Simulation summary

At the r²SCAN level, neutral V_In (site 5 of 6) in In₆GaNAs₆ (Cm) (42-atom host supercell) shows a mean radial shift ⟨Δr⟩ of the defect's first neighbours (negative if inward) of -0.361 Å and a largest host-atom relaxation distance of 0.383 Å.

According to r²SCAN, a neutral Mn-on-Ge antisite in La2Mn2CGe2 (C2/m) (28-atom cell) has a mean radial shift ⟨Δr⟩ of the defect's first neighbours (negative if inward) of -0.086 Å and a largest host-atom relaxation distance of 0.323 Å.

At the r²SCAN level, neutral Ge_Pd (4-fold site) in CaPd₂GeSi (P4/nmm) (40-atom host supercell) shows a mean radial shift ⟨Δr⟩ of the defect's first neighbours (negative if inward) of 0.055 Å and a largest host-atom relaxation distance of 0.066 Å.

At the r²SCAN+rVV10 level, neutral V_O in Sn₂OF₂ (C2/m) (30-atom host supercell) shows a mean radial shift ⟨Δr⟩ of the defect's first neighbours (negative if inward) of -0.196 Å and a largest host-atom relaxation distance of 0.337 Å.

According to r²SCAN, neutral V_Zn (site 1 of 2) in Cu₂Zn₃ (Fdd2) (30-atom host supercell) has a mean radial shift ⟨Δr⟩ of the defect's first neighbours (negative if inward) of -0.062 Å and a largest host-atom relaxation distance of 0.238 Å.

According to r²SCAN, neutral V_O (next to 1 Al and 3 Ga) in CuGa₄AlO₈ (F-43m) (28-atom host supercell) has a mean radial shift ⟨Δr⟩ of the defect's first neighbours (negative if inward) of -0.014 Å and a largest host-atom relaxation distance of 0.121 Å.

According to r²SCAN, neutral Au_Mn in MnAu₅Al (P4/mmm) (28-atom host supercell) has a mean radial shift ⟨Δr⟩ of the defect's first neighbours (negative if inward) of 0.025 Å and a largest host-atom relaxation distance of 0.037 Å.

At the r²SCAN level, a neutral Zn vacancy (site 5 of 5) in CdZn5Te6 (P3m1) (36-atom cell) shows a mean radial shift ⟨Δr⟩ of the defect's first neighbours (negative if inward) of -0.115 Å and a largest host-atom relaxation distance of 0.125 Å.